First-principles data

SevenNet-0 (machine-learned potential) gives CoPt₇ [#139] (+1.6% biaxial strain in the (001) plane, other dimensions held) an energy relative to the unstrained cell of 11.10 meV/atom and a mean in-plane stress, positive in tension of 7.059 GPa.
r²SCAN predicts that Au5AgSb [P4/mmm] (-4.5% biaxial strain in the (100) plane, other dimensions held) (remark: doubtful) has an energy relative to the unstrained cell of 67.17 meV/atom.